Pd2W in Immm, No. 71 was studied in r²SCAN+rVV10, where its density of states within about 0.4 eV of the Fermi level equals 0.518 states/eV per atom.
Cobalt on the palladium site (site 1 of 4) in Al2Pd9V in P4/mmm, No. 123 (sublattice concentration 1/36) was studied in PBEsol, where its density of states within about 0.4 eV of the Fermi level equals 0.643 states/eV per atom, its spin polarisation near the Fermi level equals -11.95 %, its net spin moment of the cell equals 1.445 μB and its largest spin moment on one atom equals 1.472 μB.
Al4In3P4Sb3 in R3m, No. 160 was studied in HSE06, where its density of states within about 0.4 eV of the Fermi level equals 0.060 states/eV per atom.
Within BEEF-vdW, calcium on the magnesium site in ZnPdRhMg in F-43m, No. 216 (sublattice concentration 1/8) is found to have a density of states within about 0.4 eV of the Fermi level of 0.314 states/eV per atom.
A neutral tellurium-site vacancy in La2PTe in R-3m, No. 166 (supercell of 28 atoms) was studied in HSE06, where its density of states within about 0.4 eV of the Fermi level equals 0.420 states/eV per atom.
Within HSE06, Ga substituting for Zn in Rh2NiZn4 in I4/mmm (1 in 16) is found to have a density of states within about 0.4 eV of the Fermi level of 0.152 states/eV per atom.
Fe substituting for V in paramontroseite VO2 in Pnma (1 in 8) was studied in HSE06 (remark: doubtful: the cell isn't fully relaxed), where its density of states within about 0.4 eV of the Fermi level equals 0.000 states/eV per atom, its net spin moment of the cell equals 11 μB and its largest spin moment on one atom equals 4.099 μB.
Within HSEsol+SOC, antimony on the tin site in a sheet of Sn2NbS6 (sublattice concentration 1/8) is found to have a density of states within about 0.4 eV of the Fermi level of 0.162 states/eV per atom.
Br substituting for B in MnB2 in P6/mmm (1 in 16) was studied in LDA, where its density of states within about 0.4 eV of the Fermi level equals 0.488 states/eV per atom, its spin polarisation near the Fermi level equals -11.80 %, its net spin moment of the cell equals 2.514 μB and its largest spin moment on one atom equals 2.607 μB.
Within r2SCAN, nitrogen on the carbon site (next to 6 Ta) in MoTa2Zr2C5 in C2/m, No. 12 (sublattice concentration 1/15) is found to have a density of states within about 0.4 eV of the Fermi level of 0.233 states/eV per atom.
Al3Ni2Ta in P4/mmm, No. 123 was studied in SCAN, where its density of states within about 0.4 eV of the Fermi level equals 0.396 states/eV per atom.
Within r2SCAN, the neutral germanium self-interstitial in SnGeSi4 in P-3m1, No. 164 (supercell of 36 atoms) is found to have a density of states within about 0.4 eV of the Fermi level of 0.125 states/eV per atom.
Within PBEsol, tungsten on the molybdenum site (site 2 of 4) in Mo15Ta in Pm-3m, No. 221 (sublattice concentration 1/30) is found to have a density of states within about 0.4 eV of the Fermi level of 0.600 states/eV per atom.
Neutral hydrogen in an interstitial position in AlLa3O in Pm-3m, No. 221 (supercell of 40 atoms) was studied in r²SCAN+SOC, where its density of states within about 0.4 eV of the Fermi level equals 0.652 states/eV per atom.
Within vdW-DF3-opt2, hafnium on the ruthenium site in CsCl-type RuV (25% Hf doping) is found to have a density of states within about 0.4 eV of the Fermi level of 0.855 states/eV per atom.
Rhenium on the molybdenum site (8-fold site) in Mo5Ge3C in P63/mcm, No. 193 (sublattice concentration 1/20) was studied in HSE06, where its density of states within about 0.4 eV of the Fermi level equals 0.500 states/eV per atom.
Within HSE06, Hf3Sb in I-4, No. 82 is found to have a density of states within about 0.4 eV of the Fermi level of 0.463 states/eV per atom.
Germanium on the silicon site in Ni7Si in Fm-3m, No. 225 (sublattice concentration 1/4) was studied in r2SCAN, where its density of states within about 0.4 eV of the Fermi level equals 0.916 states/eV per atom, its net spin moment of the cell equals 14.5 μB and its largest spin moment on one atom equals 0.837 μB.
Within r2SCAN, a neutral vanadium-site vacancy in Ir3VY2 in R-3m, No. 166 (supercell of 24 atoms) is found to have a density of states within about 0.4 eV of the Fermi level of 0.535 states/eV per atom.
PbZnSe2 in P4/mmm, No. 123 was studied in r²SCAN+SOC, where its density of states within about 0.4 eV of the Fermi level equals 0.207 states/eV per atom and its energy of mixing from PbSe and ZnSe in the Fm-3m structure equals 176.0 meV/atom.
Within PBEsol, Y4Lu4C3N in C2/m is found to have a density of states within about 0.4 eV of the Fermi level of 0.733 states/eV per atom and an energy of mixing from Y8C3N and Lu8C3N in the R-3m structure of 2.435 meV/atom.
Within r²SCAN+D3(BJ), Ta2PtS6 in C2/m, No. 12 is found to have a density of states within about 0.4 eV of the Fermi level of 0.099 states/eV per atom.
ordered TaMoSe2.5Te1.5 in P3m1, No. 156 was studied in HSE06, where its density of states within about 0.4 eV of the Fermi level equals 0.153 states/eV per atom, its spin polarisation near the Fermi level equals -16.31 % and its largest spin moment on one atom equals 0.489 μB.
Co3In2O8 in C2/m was studied in N12, where its density of states within about 0.4 eV of the Fermi level equals 0.612 states/eV per atom, its spin polarisation near the Fermi level equals -30.55 % and its largest spin moment on one atom equals 0.310 μB.